{"formula": "(103)-oriented Co3Al2Si surface", "sg": "P4/mmm", "case": "Co3Al2Si-terminated, with Co3Al2Si beneath", "xc": "r2SCAN", "mean in-plane tensile surface stress [N/m]": 2.9}